DFT results

DFT-PBEsol gives a (0001)-oriented surface of Ni₃AuSb₈ in R3̄, No. 148 (slab thickness = 7.3 Å) a work function of 4.55 eV. DFT-r2SCAN predicts that a (001)-oriented surface of TiTa₂Ge₃Si₃ in C2, No. 5 (slab thickness = 6.7 Å) has a surface energy of 2.23 J/m². DFT-r2SCAN predicts that a (110)-oriented surface of Hf₂NbGe in P4/mmm, No. 123 (slab thickness = 4.9 Å) has a density of states within about 0.2 eV of the Fermi level of 1.249 states/eV per atom. DFT-r2SCAN gives a substitutional zinc impurity at the platinum site (next to 6 Y) in Y₆Pt₁₃Ga₄ in Im3̄m, No. 229 (1 out of 26) a density of states within about 0.4 eV of the Fermi level of 0.388 states/eV per atom. rev-vdW-DF2 predicts that Cu3AgAu4O8 in Pm has a volume of 13.7 Å³ per atom. DFT-r2SCAN gives a (110)-oriented surface of Zr₅RhZn₄ in P4/mmm, No. 123 (slab thickness = 7.0 Å) a density of states within about 0.2 eV of the Fermi level of 1.051 states/eV per atom. DFT (LDA) predicts that Ca₂Pd₆Ga in C2/m, No. 12 (remark: doubtful: it includes the strain energy of another functional's geometry) has a formation energy of -0.63 eV per atom. DFT-r2SCAN predicts that a (010)-oriented surface of Cu₂CdGeSeTe₃ in Cm, No. 8 (slab thickness = 4.3 Å) has an ionization energy of 5.44 eV. DFT-r2SCAN gives a substitutional germanium impurity at the cobalt site in D019 MoCo₃ in P6₃/mmc, No. 194 (1 out of 18) (remark: doubtful) a density of states within about 0.4 eV of the Fermi level of 0.757 states/eV per atom, a spin polarisation near the Fermi level of 9.88 %, a net spin moment of the cell of 9.245 μB and a largest spin moment on one atom of 1.082 μB. DFT (LDA) predicts that a substitutional gold impurity at the titanium site in anatase TiO₂ in I4₁/amd, No. 141 (1 out of 10) has a net spin moment of the cell of 0.999 μB and a largest spin moment on one atom of 0.358 μB. rev-vdW-DF2 gives a neutral Zr-on-Y antisite in YZrN2 in P4/mmm (32-atom cell) a density of states within about 0.4 eV of the Fermi level of 0.259 states/eV per atom. DFT-r2SCAN predicts that Sc₃Ru₂Cu in P4/mmm, No. 123 has a density of states within about 0.4 eV of the Fermi level of 0.521 states/eV per atom. EAM (force field) gives Au₂Ag₃ in Immm, No. 71 a volume of 16.8 Å³ per atom. HISS predicts that the (100) surface of BaMnAs2O8 in C2/m (4.0 Å film) (remark: not the ground state) has an electron affinity of 5.96 eV. DFT-r2SCAN predicts that a substitutional tellurium impurity at the copper site in stannite Cu₂CdSnS₄ in I4̄2m, No. 121 (1 out of 8) (remark: doubtful: the moment doesn't fit the electron count, so bands are partly filled on this k-mesh) has a net spin moment of the cell of 0.661 μB and a largest spin moment on one atom of 0.143 μB. DFT-r2SCAN gives a (110)-oriented surface of Cs₂Ni₃Te₄ in Fmmm, No. 69 (slab thickness = 11.4 Å) a surface energy of 0.57 J/m².